First-principles data

A tellurium-on-copper substitution in stannite Cu2ZnGeSe4 (1 in 10) was studied in r²SCAN-L (remark: doubtful: it includes the strain energy of another functional's geometry), where its substitutional energy equals 2.5 eV.
Within r²SCAN+SOC, a lanthanum-on-barium substitution (next to 5 Ba and 4 Ga) in tetragonal Ba4AuGa (P4/mmm) (1 in 16) is found to have a substitutional energy of -0.1 eV.
Within r²SCAN+D3(BJ)-ATM, Si substituting for Au in δ-AuSn (P63/mmc) (1 in 16) is found to have a substitutional energy of 1.2 eV.
A gold-on-platinum substitution in orthorhombic ScPtGe (Pnma) (1 in 8) was studied in HSE06, where its substitutional energy equals 1.4 eV.
Within MS-PBEl, a potassium-on-barium substitution (site 1 of 2) in trigonal Ba3ScIr2O9 (P-3m1) (1 in 6) (remark: doubtful: it includes the strain energy of another functional's geometry) is found to have a substitutional energy of 3.2 eV.
An arsenic-on-selenium substitution (site 2 of 9) in a sheet of HfSn4SSe9 (1 in 18) was studied in r2SCAN, where its substitutional energy equals 2.3 eV.
Within PET-OMAD-S (machine-learned potential), a gallium-on-silicon substitution (8-fold site) in hexagonal LaRh6Si4 (P-6m2) (1 in 12) is found to have a substitutional energy of 0.8 eV.
Within PBEsol, an aluminum-on-zinc substitution (site 2 of 2) in orthorhombic Hf2Zn3Ga (Fmmm) (1 in 18) is found to have a substitutional energy of -0.3 eV.
Within optB88-vdW, Te substituting for As (site 2 of 4) in In6NPAs4 (Pm) (1 in 8) (remark: doubtful: it includes the strain energy of another functional's geometry) is found to have a substitutional energy of 0.0 eV.
Within PET-OMat-S+D3(BJ) (machine-learned potential), a silicon-on-gallium substitution (next to 1 As and 3 Sb) in orthorhombic ordered GaAs0.5Sb0.5 (Pmn21) (1 in 16) is found to have a substitutional energy of 0.8 eV.
W substituting for Ta (site 2 of 2) in TaNb3P4 (Cm) (1 in 4) was studied in r²SCAN+SOC (remark: doubtful: it includes the strain energy of another functional's geometry), where its substitutional energy equals 1.2 eV.
A barium-on-calcium substitution in tetragonal CaIrFeGe2 (I-4m2) (1 in 5) was studied in PET-OMat-S (machine-learned potential), where its substitutional energy equals 0.9 eV.
Within r²SCAN+rVV10, an antimony-on-phosphorus substitution (site 2 of 4) in rhombohedral Ga3Al4P4As3 (R3m) (1 in 12) (remark: doubtful: it includes the strain energy of another functional's geometry) is found to have a substitutional energy of 1.0 eV.
N substituting for O (site 2 of 3) in CsTaP2O8 (C2/m) (1 in 24) was studied in SevenNet-l3i5 (machine-learned potential), where its substitutional energy equals 5.1 eV.
A bismuth-on-selenium substitution in tetragonal PbSe2 (I4/mcm) (1 in 16) was studied in r²SCAN+SOC, where its substitutional energy equals 0.9 eV.
A mercury-on-zinc substitution in tetragonal ordered Cd0.5Zn0.5Te (P-4m2) (1 in 8) was studied in PBEsol, where its substitutional energy equals 0.5 eV.